Computed values

trigonal HfTiVN$_{3}$ [#156] (-1.6% biaxial strain in the (0001) plane) was studied in r²SCAN, where its wavenumber of the lowest-lying optical phonon at the Brillouin zone centre (negative if imaginary) equals 139.5 cm⁻¹.
Within SevenNet-0 (machine-learned potential), tetragonal YCuOTe [#129] is found to have a wavenumber of the lowest-lying optical phonon at the Brillouin zone centre (negative if imaginary) of 47.91 cm⁻¹.